Computed values

With TM, we obtain for ScIn3S6 (R-3) (remark: doubtful: it includes the strain energy of another functional's geometry) a total energy with respect to the R3-ordered phase of -8.950 meV/atom.